Within DFT-r2SCAN, rhombohedral CoTcSb2O6 [R3, no. 146] is found to have a largest site-resolved magnetic moment of 2.58 μB, a μ_0M_s of 0.00 T and an energy of the lowest non-ferromagnetic order relative to the ferromagnetic state of -2.4 meV per magnetic atom.
Within DFT-r2SCAN, monoclinic NaFe2Se2 [C2/m, no. 12] is found to have a largest site-resolved magnetic moment of 3.02 μB, a μ_0M_s of 0.00 T, a Fermi-level spin polarization magnitude of 0.0 % and an energy of the lowest non-ferromagnetic order relative to the ferromagnetic state of -19.8 meV per magnetic atom.